Calculated properties

formula, space group, case, theory, remark, energy measured from that of the P-3m1 ordering with an unlike-pair fraction of 33% [meV/atom]
In2AlP3, P-3m1, "ordering with P-3m1 symmetry, 17% of pairs unlike", PET-OMAD-S (machine-learned potential), -, 2.080
Ga3Te2S, P-3m1, "ordering with P3m1 symmetry, 17% of pairs unlike", WC, doubtful: it includes the strain energy of another functional's geometry, -7.141
Sc2AlN3, P-3m1, P3m1 order with 33% unlike pairs, MACE-MPA-0 (machine-learned potential), -, -2.942